DFT results

DFT (PBEsol) predicts that a single Rh adatom on Si(111), with one CH3 on each top Si atom (unreacted with the surface) (remark: the same calculation in r2SCAN+rVV10 missed its lab check; may include a change of the surface itself; an atom lies within the surface) has an energy required to remove the adatom from the surface to vacuum as a free atom of 5.94 eV. RPBE predicts that an isolated Fe adatom on the bare TiN(100) surface (unreacted with the surface) (remark: the same calculation in r2SCAN+rVV10 missed its lab check) has an energy required to remove the adatom from the surface to vacuum as a free atom of 1.85 eV.